Task: estimate the r2SCANh result for AlInSc$_{2}$O$_{6}$ [R3].
Answer: theoretical band gap E$_{g}$ 5.32 eV

Task: estimate the GGA-PBE result for Zn$_{7}$MgO$_{8}$ [Pm] (+0.8% isotropic strain within the (010) plane).
Answer: conduction-band effective mass 0.17 m_0

Q: What does GFN1-xTB (tight binding) give for In7NP6 [Imm2] (+1.2% shear strain between [010] and [001])?
A: The energy difference ΔE with respect to the unstrained lattice is 0.375 meV/atom and the shear component of the stress tensor is 0.395 GPa.

Q: What does LDA give for MoTa [Cmmm]?
A: The mean density of states in a window of roughly ±0.2 eV centred on E$_{F}$ is 0.621 states/eV per atom and the Fermi-surface average of v$_{F}$ is 7.432 10⁵ m/s.